Simulation summary

Crystal; System; Functional; Result
ilmenite-type cadmium metagermanate; -; HSE06; "calculated Eg (direct) 3.49 eV; calculated SOC-corrected band gap 3.33 eV"
orthorhombic lead zirconate; Sr atom occupying a Zr lattice site; the study of a defect (r2SCAN, against HSE06's band edges); defect formation energy (DFE) with EF at the center of the band gap, under defect-favoring growth conditions 0.98 eV